Calculated properties

Na2CO3 (C2/m), +1% biaxial strain in the (010) plane; r2SCAN meta-GGA; longest distance from Na to its first shell of neighbours 3.199 Å; strain normal to the (010) plane -0.533 %